Simulation summary

orthorhombic Y₂InN₃ (Immm)
functional: LAK
conduction-band effective mass: 0.41 m_e

cubic LiBaTiNbO₆ (F4̄3m)
functional: r2SCAN
conduction-band effective mass: 0.52 m_e

lonsdaleite (C) (P63/mmc), at 4 GPa
functional: PBEsol+D3
conduction-band effective mass: 0.37 m_e
lab value: C (diamond, Fd-3m) at ambient pressure: electron mass = 0.386 m_e (single crystal, conductivity, time-resolved cyclotron resonance)

trigonal ordered WSe₀.₅Te₁.₅ (P3̄m1)
functional: GLLB-SC
conduction-band effective mass: 0.54 m_e

orthorhombic ZnSiO₃ (zinc metasilicate) (Ibam)
functional: PBEsol
conduction-band effective mass: 0.46 m_e

moschelite (mercurous iodide)
functional: LDA (VWN)
conduction-band effective mass: 0.19 m_e

rhombohedral ordered Mg₀.₅Zn₀.₅O (R3̄m)
functional: PBEsol
conduction-band effective mass: 0.28 m_e

rhombohedral Mg₂SnSiO₆ (R3), -1.5% uniaxial strain parallel to [0001]
functional: LDA
conduction-band effective mass: 0.39 m_e

orthorhombic La₂BiAl₃O₉ (Cmmm)
functional: PBE
conduction-band effective mass: 0.69 m_e

cubic perovskite lead titanate
functional: PBE
remark: doubtful
conduction-band effective mass: 0.69 m_e

ferroelectric LiTaO3 (R3c), -0.5% uniaxial strain along [11-20]
functional: PBEsol
remark: doubtful
conduction-band effective mass: 0.94 m_e

Y4AsO4Cl (P2/m), +0.5% uniaxial strain along [010]
functional: PBE
conduction-band effective mass: 0.71 m_e